r2SCAN+rVV10 gives BaSe2 (space group I4/mmm) a conduction-band density-of-states effective mass of 1.5 m_e, a CB effective density of states at room temperature of 4.4e+19 cm⁻³, an energy of the next conduction band above the lowest one of 0.27 eV, a valence-band hole effective mass of 0.91 m_e, a hole density-of-states effective mass of 3.1 m_e and an effective density of states in the valence band at room temperature of 1.4e+20 cm⁻³.

r2SCAN+U predicts that Ba4MgU3O12 (space group C2/m) has a conduction-band density-of-states effective mass of 4.9 m_e, a CB effective density of states at room temperature of 2.7e+20 cm⁻³, an energy separation to the next conduction band of the same spin of 0.00 eV, a spin splitting between the conduction band edges of 0.35 eV, a hole density-of-states effective mass of 13 m_e and an effective density of states in the valence band at room temperature of 1.2e+21 cm⁻³.

r²SCAN predicts that Ag2GeO3 (space group Cmc21) has a conduction-band density-of-states effective mass of 0.34 m_e, a CB effective density of states at room temperature of 5e+18 cm⁻³, an energy of the next conduction band above the lowest one of 4.27 eV, a valence-band hole effective mass of 2.5 m_e, a hole density-of-states effective mass of 3.8 m_e and an effective density of states in the valence band at room temperature of 1.9e+20 cm⁻³.

r²SCAN gives PtP2 (space group Pnnm) a conduction-band density-of-states effective mass of 0.54 m_e, a CB effective density of states at room temperature of 1e+19 cm⁻³, an energy of the next conduction band above the lowest one of 0.00 eV, a valence-band hole effective mass of 0.21 m_e, a hole density-of-states effective mass of 0.39 m_e and an effective density of states in the valence band at room temperature of 6.2e+18 cm⁻³.

r²SCAN gives CsPaO3 (space group Pm-3m) a conduction-band density-of-states effective mass of 23 m_e, a CB effective density of states at room temperature of 2.8e+21 cm⁻³, an energy of the next conduction band above the lowest one of 0.09 eV, a valence-band hole effective mass of 0.89 m_e, a hole density-of-states effective mass of 2.0 m_e and an effective density of states in the valence band at room temperature of 7.2e+19 cm⁻³.

r²SCAN gives YbWN3 (space group C2/c) a conduction-band density-of-states effective mass of 11 m_e, a CB effective density of states at room temperature of 9.1e+20 cm⁻³, an energy separation to the next conduction band of the same spin of 0.00 eV, a valence-band hole effective mass of 2.2 m_e, a hole density-of-states effective mass of 2.7 m_e and an effective density of states in the valence band at room temperature of 1.1e+20 cm⁻³.

r2SCAN+rVV10 gives CsKCuCl4 (space group P21/m) a conduction-band density-of-states effective mass of 20 m_e, a CB effective density of states at room temperature of 2.2e+21 cm⁻³, an energy separation to the next conduction band of the same spin of 0.00 eV, a valence-band hole effective mass of 2.7 m_e, a hole density-of-states effective mass of 5.0 m_e and an effective density of states in the valence band at room temperature of 2.8e+20 cm⁻³.

r2SCAN+rVV10 gives KLiSeCl6 (space group P312) a conduction-band density-of-states effective mass of 4.9 m_e, a CB effective density of states at room temperature of 2.7e+20 cm⁻³, an energy of the next conduction band above the lowest one of 0.13 eV, a valence-band hole effective mass of 20 m_e, a hole density-of-states effective mass of 25 m_e and an effective density of states in the valence band at room temperature of 3.1e+21 cm⁻³.

r²SCAN predicts that LiZr2(AsO4)3 (space group R-3c) has a conduction-band density-of-states effective mass of 2.1 m_e, a CB effective density of states at room temperature of 7.7e+19 cm⁻³, an energy of the next conduction band above the lowest one of 0.38 eV, a valence-band hole effective mass of 2.6 m_e, a hole density-of-states effective mass of 3.0 m_e and an effective density of states in the valence band at room temperature of 1.3e+20 cm⁻³.

r2SCAN+rVV10 gives Na3AcBi2Se6 (space group C2/m) a conduction-band density-of-states effective mass of 1.2 m_e, a CB effective density of states at room temperature of 3.5e+19 cm⁻³, an energy of the next conduction band above the lowest one of 0.46 eV, a valence-band hole effective mass of 0.90 m_e, a hole density-of-states effective mass of 2.9 m_e and an effective density of states in the valence band at room temperature of 1.3e+20 cm⁻³.

r²SCAN gives Ag2CuZnF6 (space group P21/c) a conduction-band density-of-states effective mass of 20 m_e, a CB effective density of states at room temperature of 2.2e+21 cm⁻³, an energy separation to the next conduction band of the same spin of 0.00 eV, a valence-band hole effective mass of 4.3 m_e, a hole density-of-states effective mass of 4.8 m_e and an effective density of states in the valence band at room temperature of 2.6e+20 cm⁻³.

r²SCAN predicts that BaPbTeO6 (space group P312) has a conduction-band density-of-states effective mass of 0.50 m_e, a CB effective density of states at room temperature of 8.9e+18 cm⁻³, an energy of the next conduction band above the lowest one of 2.65 eV, a valence-band hole effective mass of 7.4 m_e, a hole density-of-states effective mass of 15 m_e and an effective density of states in the valence band at room temperature of 1.5e+21 cm⁻³.